DFT results

## PtPd14Cu (No. 38), neutral antisite platinum on the palladium sublattice (site 3 of 7), 48-atom supercell, referenced to the pure elements
MACE-MPA-0 (machine-learned potential) results
defect formation enthalpy ΔHf: -0.09 eV

## VNi2Si3 (P-4m2), neutral Si-on-V antisite, 24-atom cell, from the pure elements
HSE06 results
remark: doubtful: it includes the strain energy of another functional's geometry
defect formation enthalpy ΔHf: -0.79 eV

## Au3O4 (No. 14), (001) surface plane, t_film = 8.1 Å
r2SCAN+rVV10 results
surface energy γ: 1.58 J/m²

## Rb5CoTeO2 (P4/mmm), Cs substituting for Rb (10-fold site), 1 in 20
r2SCAN+rVV10 results
substitutional energy: -0.05 eV

## copper(II) tantalate (No. 2), hafnium at the tantalum position, 1 out of 8
r2SCAN results
remark: not the ground state
total spin magnetic moment of the cell: 3 μ_B
maximum atom-resolved spin moment: 0.687 μ_B

## YInSe3 (No. 11), (010) surface plane, t_film = 14.5 Å
PBEsol results
remark: doubtful: the cells may differ in a second way, such as a distortion that only some of them made, so their differences needn't come from the stated change
surface energy γ: 0.49 J/m²

## V5RuGa2 (No. 115)
rev-vdW-DF2 results
N(E) within ~0.4 eV of EF: 1.034 states/eV per atom

## Al8As3PSb4 (No. 166)
r2SCAN results
theoretical band gap Eg: 0.00 eV